Within HSE, a vacancy–S defect pair (V_Si–S_C) in 4H-silicon carbide (at the h site of C and the k site of Si, spin moment 2 μB in charge state 0 and 1 μB in charge state -1) (remark: the spin is unsure; other motions may carry the capture; the carrier moves to other atoms on the way, and a lower barrier may exist; such barriers missed their lab check, and real ones can be far lower) is found to have a Marcus barrier height for electron trapping at the defect with charge 0 of 0.71 eV.
Fe on the Ti site (Fe_Ti) in anatase titanium dioxide (total magnetic moment 4 μB for q = 0 and 5 μB for q = -1) was studied in r²SCAN (remark: the carrier changes its orbital on the way; the host also self-traps holes; such barriers missed their lab check, and real ones can be far lower), where its Marcus activation energy for hole capture by the defect in charge state -1 equals 0.00 eV.
A Pt–C defect pair (Pt_Si–C_Si) in diamond cubic silicon (total magnetic moment 0 μB for q = 0 and 1 μB for q = -1) was studied in HSE (remark: such barriers missed their lab check, and real ones can be far lower), where its Marcus barrier height for electron trapping at the defect with charge 0 equals 0.02 eV and its Marcus activation energy for hole capture by the defect in charge state -1 equals 1.61 eV.
A vacancy–vacancy defect pair (V_Zr–V_O) in HfZrO4 (HZO) [Pc] (at an O site coordinated by 1 Hf and 2 Zr (mean distance 2.11 Å), magnetic moment 1 μB in charge state +1 and 0 μB in charge state 0, metastable configuration in charge state +1) was studied in HISS (remark: the host also self-traps holes; such barriers missed their lab check, and real ones can be far lower), where its Marcus activation energy for hole capture by the defect in charge state 0 equals 0.00 eV.